At the DFT (PBE) level, Sn4CSi3 [Pmm2] shows a DOS near E_F (about ±0.2 eV) of 0.169 states/eV per atom.